When OH on S's site in free-standing monolayer MoSSe (Janus 2H) is calculated with rev-vdW-DF2 (remark: a carrier spreads over the cell; not checked against measurements), the formation energy when neutral (from O2 gas, H2 gas and α-S) is -0.27 eV. When N on Si's site with added H near the interface of pseudomorphic Si0.75Ge0.25 on Si(001) (3.1 Å into the Si0.75Ge0.25 from interface 1) is calculated with HSE06 (remark: one site in one model; not checked against measurements), the binding energy (positive if bound) relative to interstitial H 8.3 Å into the Si0.75Ge0.25 (Fermi level at the VBM of Si0.75Ge0.25) is 1.69 eV, the binding energy (positive if bound) relative to interstitial H 8.3 Å into the Si0.75Ge0.25 (Fermi level at mid-gap of Si0.75Ge0.25) is 2.25 eV and the binding energy (positive if bound) relative to interstitial H 8.3 Å into the Si0.75Ge0.25 (Fermi level at the CBM of Si0.75Ge0.25) is 1.48 eV. When Au on Zr's site in monoclinic ZrO2 (space group P21/c) (net spin 1 μB at charge 0 and 0 μB at charge -1) is calculated with HSE06 (remark: one charge is never the lowest (negative U); such barriers missed their lab check, and real ones can be far lower), the classical capture barrier from the configuration-coordinate curves (electron capture at charge 0) is 1.20 eV. We ran r2SCAN on amorphous gallium zinc oxide (Ga:Zn = 1:1 in atomic ratio) with interstitial oxygen (at a site where it rests at charge 0 as a peroxide ion, with O bonded to Ga at 1.98 Å, Zn at 2.15 Å, and O bonded to Ga at 1.92 Å, Zn at 1.98 Å, Zn at 2.15 Å) (remark: a learned potential made the glass; not checked against measurements, and a related check on crystals missed; a single hole may be bound too weakly; one site in one model) and found that its transition level above valence band (-1/-2) is 0.55 eV.